Calculated properties

RPBE predicts that the (123) surface of Ni8ZnSi2 (Immm) (remark: on (123), next to Ni and Si) has a barrier to splitting adsorbed N2 in RPBE of 2.76 eV, a barrier to splitting gaseous N2 in RPBE of 2.23 eV, an energy of N2's fragments side by side in RPBE of 0.69 eV and a transition-state energy for splitting N2 in RPBE of 2.228 eV.
RPBE gives the (10-11) surface of Sc12ZrAl3 (P-6m2) (remark: on the second side of (10−11), next to Sc) a barrier to splitting adsorbed N2 in RPBE of 0.45 eV and an energy of N2's fragments side by side in RPBE of -5.64 eV.